HfZrNbN$_3$ [I4mm, #107], ε$_{biax}$ = +2% in the (001) plane by r2SCAN meta-GGA -> computed band gap 0.0 eV